{"formula": "splitting of surface-bound HBr into adsorbed bromine and hydrogen atoms on Al-terminated Al3Ta(110)", "xc": "harmonic transition-state theory on r2SCAN+rVV10//rev-vdW-DF2", "remark": "the same calculation in rev-vdW-DF2 missed its lab check on barriers; a lower minimum than the products' lies just after the saddle", "lg(k_rev/s⁻¹) at 300 °C, site-normalised, unit coverages": 0.8}
{"formula": "copper in place of an tungsten atom in amorphous Ni55W45", "case": "unweighted average over sites", "xc": "RPBE on r2SCAN geometries", "remark": "not checked against measurements; a learned potential made the glass; only 1 site gave a value", "substitution energy with bulk Cu and bulk W as reference states [eV]": 0.67}
{"formula": "amorphous InGaZnO4 of low density (5.24 g/cm³)", "case": "O vacancy (charge +1; the missing O was bonded to 2 In and 1 Zn; nearest metals In at 2.0 Å, In at 2.0 Å, Zn at 2.2 Å, Zn at 3.1 Å and Ga at 3.1 Å)", "xc": "LAK on r2SCAN geometries", "remark": "not checked against measurements; a learned potential made the glass; this form is never the stable one in HSE06", "overall ESR hyperfine broadening from In, Ga and H nuclei (standard deviation σ) [mT]": 335.2, "rms EPR linewidth ΔB_rms (whole pattern, In, Ga and H hyperfine structure, top-contributing nucleus left out) [mT]": 92.3, "participation ratio P of the spin distribution (~170-atom cell, whole cell = 1)": 0.051}
{"formula": "methylated amorphous SiO2 (a model of SiOCH), with 2.8 Si-CH3 and 1.4 OH per nm²", "case": "reaction OH* + Hhfac → hfac* + H2O (Hhfac = hexafluoroacetylacetone (enol)), 1.45 nm² cell, gas at 10 Pa", "xc": "transition-state theory on optB88-vdW//r2SCAN+rVV10", "remark": "r2SCAN+rVV10 missed its lab check on sticking probabilities; one patch of a glass that a learned potential made; the slab may have a lower form", "E_a(from adsorbed state, 250 °C) in the Arrhenius rate law [eV]": 1.18, "lg(k/s⁻¹) for the reaction starting from the adsorbed state, 250 °C": 1.3, "log10 of the back-reaction rate constant in s⁻¹ at 250 °C": 6.8, "log10 of the reaction probability at 250 °C": -8.1}